First-principles data

Compound, System, Functional, Remark, Result
clean (0001) face of Al2O3 in the alpha phase, "surface Al atom (bonded to 5 O; 1.5 Å below the adsorbate-free surface's top heavy atom) beside reacted SiI4 (split into I3Si (on Al and O) and I (on Al)), coverage 0.73 per nm²", HSE06 ΔSCF on r²SCAN+rVV10 geometries, "its lab check passed, but had no case like this; its calibration, in a metal, may not carry over; other products may be lower", Al 2p3/2 XPS peak position on a binding-energy scale zeroed at the adsorbate-free surface's vacuum level and calibrated with one measured line 78.98 eV
"AlN(0001), with three F for every four top Al atoms", surface Al atom (bonded to F and 3 N; 1.8 Å below the surface's top heavy atom; one of 6 alike), HSE06 ΔSCF on r²SCAN+rVV10 geometries, "its lab check passed, but had no case like this; the slab has an unscreened polarization field; its calibration, in a metal, may not carry over", vacuum-referenced Al 2p3/2 core-level binding energy calibrated against one experimental peak 80.72 eV
"bare, unpassivated (110) RuAl", "surface Al atom (bonded to 6 Ru and 4 Al, and to Ru of the adsorbate; level with the adsorbate-free surface's top heavy atom; one of 2 alike) beside reacted RuCp2 (split into C10H9Ru (on Al and Ru) and H (on Ru)), coverage 1.00 per nm²", RPBE ΔSCF on r²SCAN+rVV10 geometries, "its lab check passed, but had no case like this; its calibration, in a metal, may not carry over; other products may be lower", Al 2p3/2 XPS peak position on a Fermi-referenced binding-energy scale calibrated with one measured line 72.09 eV
"bare, unpassivated (110) NiAl", "surface Al atom (bonded to 6 Ni and 4 Al, and to Cl of the adsorbate; level with the adsorbate-free surface's top heavy atom; one of 2 alike) beside reacted SiH3Cl (split into SiH3 (on Ni) and Cl (on Al and Ni)), coverage 1.08 per nm²", PBEsol ΔSCF on r²SCAN+rVV10 geometries, "its lab check passed, but had no case like this; its calibration, in a metal, may not carry over; other products may be lower", Al 2p3/2 XPS peak position on a Fermi-referenced binding-energy scale calibrated with one measured line 72.77 eV
α-cristobalite SiO2(101) with 4.9 F per nm², "Al atom (bonded to 3 Cl, and to F of the surface) of intact adsorbed AlCl3, coverage 0.61 per nm²", HSE06 ΔSCF on r²SCAN+rVV10 geometries, "its lab check passed, but had no case like this; its calibration, in a metal, may not carry over", Al 2p3/2 XPS peak position on a binding-energy scale zeroed at the adsorbate-free surface's vacuum level and calibrated with one measured line 81.54 eV
clean Al(111), "surface Al atom (bonded to 6 Al, and to C of the adsorbate; 0.7 Å above the adsorbate-free surface's top heavy atom) beside reacted GaMe3 (split into C2H6Ga (on Al) and CH3 (on Al)), coverage 0.91 per nm²", RPBE ΔSCF on r²SCAN+rVV10 geometries, "its lab check passed, but had no case like this; other products may be lower", Al 2p3/2 XPS peak position on a Fermi-referenced binding-energy scale calibrated with one measured line 72.59 eV; XPS chemical shift of Al 2p3/2 from the substrate component -0.06 eV